* O vacancy filled by one H in amorphous Ga-Sn-Zn oxide, Ga:Sn:Zn atomic ratio 1:2:4, q = 0, d(H–Ga) = 1.58 Å, d_min(H···O) = 2.78 Å: DFT (r2SCAN) (remark: a learned potential made the glass) Bader charge of H -0.41 e
* low-density amorphous structure of InGaZnO₄ at 4.75 grams per cubic centimetre, O atom (of a hydroxyl; neighbours Ga at 2.04 Å (which has 5 O), In at 2.26 Å (5 O), In at 2.42 Å (6 O); H at 0.976 Å; 0.98 Å from the defect) at interstitial H (charge +1; as a hydroxyl; nearest metals Ga at 2.5 Å, In at 2.8 Å, In at 2.9 Å, In at 3.0 Å and In at 3.0 Å), spectral broadening 1 eV, measured ZnO peak used as the energy calibration standard: r2SCAN with half a core hole (remark: not checked against measurements; a learned potential made the glass; includes a lasting rearrangement of the glass) peak cross-section of the O K-edge absorption (1st of 2 peaks) 1.40 Mb, peak cross-section of the O K-edge absorption (2nd of 2 peaks) 0.60 Mb
* α-cristobalite SiO₂(101) surface with 4.9 single silanol groups per nm², band of the Si-O stretch of OH bonded to Si (2 modes per cell) at the reacting site after the step Ge-O-H* + Hf(NMe2)4 → Ge-O-Hf(NMe2)3* + HNMe2 (earlier: GeCl4 binds at O-H and loses Cl as HCl, then H2O replaces the grafted group's Cl with OH, releasing HCl (three times)), 1.6 nm² supercell: r2SCAN+rVV10 (remark: such values missed their lab check in r2SCAN+rVV10; the product may have lower forms) harmonic wavenumber (intensity-weighted mean) 943 cm-1, harmonic wavenumber with D in place of H 934 cm-1
* amorphous In-Ga oxide (In:Ga = 1:2), O atom (bonded to 3 In and 1 Ga; 3.18 Å from the defect) at an O vacancy holding one H (charge +1; as H on metal; the missing O was bonded to 2 In and 2 Ga; nearest metals Ga at 1.9 Å, In at 2.1 Å, In at 2.3 Å, Ga at 2.5 Å and Ga at 3.7 Å): DFT (r2SCAN) (remark: such values missed their lab check; a learned potential made the glass; the structure isn't a minimum in HSE06) quadrupole coupling C_Q of ¹⁷O 2.93 MHz, field-gradient asymmetry η 0.67
* gaseous GaCl3(SMe2), name: trichloro(dimethyl sulfide)gallium: binary-encounter-Bethe (BEB) theory on G0W0 levels//ωB97X-D3(BJ) (remark: not checked against measurements) electron energy at the peak of the ionization cross section 70 eV
* SiO2 on the polar faces of GaN, Si atom (bonded to 3 O at 1.57 to 1.67 Å and 1 N at 1.80 Å; 2.1 Å from the defect's centre; 1.1 Å into the amorphous SiO2 from the interface at the N face (000-1) of GaN) at an O vacancy (charge +2; 1.3 Å into the amorphous SiO2 from the interface at the N face (000-1) of GaN) in a stack: r2SCAN ΔSCF on HSE06 geometries (remark: atoms' shifts narrowly missed their lab check; one small model of the interface; includes a wider rearrangement of the stack; the frozen core made Si's shifts 12% too large in test molecules) core-level Si 2p binding-energy shift (relative to the mean line inside the amorphous SiO2 without the defect) 0.02 eV
* hydroxylated β-Ga₂O₃(010) with 5.8 terminal and 5.8 bridging OH/nm², reaction O-SnMe(NMe2)2* + H2O → O-SnMe(NMe2)(OH)* + HNMe2 (co-reactant's ligand exchange; following O-H* + SnMe(NMe2)3 → O-SnMe(NMe2)2* + HNMe2; the grafted Sn is bonded to one O and one OH of the surface), surface cell area 1.37 nm²: r2SCAN+rVV10 zero-point correction to the activation barrier (from the adsorbed state) -0.09 eV, zero-point correction to the transition-state energy (relative to the separated reactants) 0.04 eV, zero-point correction to the adsorption energy before reaction 0.13 eV, zero-point correction to the reaction energy (from the separated reactants to the separated products) 0.13 eV
* aqueous redox couple [TiF₃(OH)₂]⁻/[TiF₃(OH)(H₂O)₂]⁻, written as [TiF₃(OH)₂]⁻ + H₂O + H⁺ + e⁻ ⇌ [TiF₃(OH)(H₂O)₂]⁻: r2SCAN-D4/SMD//B3LYP-D4 with 12 explicit outer waters (remark: the method's mean absolute error on like measurements is 0.30 V) standard reduction potential vs SHE -0.56 V
* amorphous In-Zn mixed oxide with a molar In-to-Zn ratio of 1:5, Zn atom (bonded to 3 O and 1 H; to 4 O without the defect; 1.60 Å from the defect) at an O vacancy holding one H (charge -1; as H on metal; the missing O was bonded to 1 In and 3 Zn; nearest metals Zn at 1.6 Å, Zn at 1.9 Å, In at 2.1 Å, Zn at 2.5 Å and Zn at 3.1 Å): DFT (r2SCAN) (remark: not checked against measurements; a learned potential made the glass; it may ionize in a larger cell; metals trap two of the electrons, and in HSE06 such forms are almost never as stable as charge +1; without the cell's charged background, about 0.2 eV higher per unit of positive charge; with the core hole its sign may differ) initial-state Zn 1s binding-energy shift (relative to its element's mean in the defect-free film) 0.61 eV, initial-state Zn 1s binding-energy shift (relative to the same atom without the defect) 0.58 eV
* ZrSiO₄ in I4₁/amd, B(O): G₀W₀@r2SCAN + r2SCAN relaxation energies (remark: a charge may not be stable; the host's gap may be too narrow; not converged with the cell's size; not checked against measurements) transition level above valence band (+1/0) 5.11 eV
* monoclinic ZrO₂, C(O)–Ti(Zr) complex, q = -1, S = 1/2, 4-fold coordinated O site with a mean Zr–O distance of 2.21 Å, approximate C1 symmetry: DD-PBE0 on HSE06 geometries (remark: this charge is never the stable one) net spin on all the C atoms 0.70 electrons, net spin on all the O atoms 0.20 electrons, net spin on all the Ti atoms -0.03 electrons, net spin on all the Zr atoms 0.13 electrons
* hafnon (HfSiO₄), Ti(Hf)–v(Si) complex, charge -3, spin 1/2, about Cs symmetry, nucleus: Ti with 6 O at 1.75 to 2.39 Å, part of the defect, 3.73 Å from the atom with the most spin: PBEsol on HSE06 geometries net spin on the atom (in its Voronoi cell) 0.004 electrons
* bare β-Si3N4(0001), O atom (bonded to C, and to Si of the surface; one of 2 alike) of intact adsorbed Mo(CO)6, coverage 0.67 per nm²: r2SCAN ΔSCF on r2SCAN+rVV10 geometries (remark: its lab check passed, but had no case like this; the surface is metastable, as it has a lower form; at best metastable, as a reacted form is lower) core-level O 1s binding energy (from the vacuum level of the adsorbate-free surface, calibrated to one measured line) 538.05 eV
* amorphous Ga-Zn mixed oxide with a molar Ga-to-Zn ratio of 1:1, Zn atom (bonded to 4 O; to 5 O without the defect; 2.42 Å from the defect) at interstitial H (charge -1; as H on metal; nearest metals Zn at 1.6 Å, Zn at 2.2 Å, Zn at 2.4 Å, Zn at 2.8 Å and Ga at 2.8 Å): DFT (r2SCAN) (remark: not checked against measurements; a learned potential made the glass; usually not the lowest form at this charge; includes a lasting rearrangement of the glass; without the cell's charged background, about 0.2 eV higher per unit of positive charge; with the core hole its sign may differ) initial-state Zn 1s binding-energy shift (relative to its element's mean in the defect-free film) -0.02 eV, initial-state Zn 1s binding-energy shift (relative to the same atom without the defect) 0.10 eV
* the reaction Ni(tmeda)Cl2* → Ni(tmeda)Cl* + Cl* on Al-terminated NiAl(100), tmeda: tetramethylethylenediamine: rev-vdW-DF2 (remark: this method missed its lab check; it probably has a faster way to split) activation barrier from the adsorbed reactant 0.10 eV, energy of the transition state relative to the gas-phase reactant -5.11 eV
* Pd2Si in P-62m, dissolved Sn, rich limits set by the pure elements or spontaneous vacancies, ignoring other compounds: optB86b-vdW on r2SCAN geometries (remark: not checked against measurements; a lower, disordered structure isn't counted; this route is in doubt) equilibrium activation energy of diffusion as an interstitial, from its most stable site (Pd-rich) 5.01 eV, equilibrium activation energy of diffusion as an interstitial, from its most stable site (Si-rich) 2.99 eV